{"formula": "Ta3Ga2", "sg": "P4/mbm", "case": "r2SCAN structure", "xc": "HSE06", "average carrier speed at the Fermi level [×10⁵ m/s]": 6.80}
{"formula": "HfGa", "sg": "Pbcm", "case": "r2SCAN structure, axes c < b < a", "xc": "PBEsol", "average carrier speed at the Fermi level [×10⁵ m/s]": 2.95}
{"formula": "Pt5SiSb", "sg": "P4/mmm", "case": "r2SCAN structure", "xc": "r²SCAN", "average carrier speed at the Fermi level [×10⁵ m/s]": 4.78}
{"formula": "Li2IrIn", "sg": "F-43m", "case": "r2SCAN structure", "xc": "r²SCAN with spin–orbit coupling", "average carrier speed at the Fermi level [×10⁵ m/s]": 8.09}